compound; space group; functional; volume [Å³/atom]
HgMoNi2; P4/mmm, no. 123; DFT-LDA; 13.2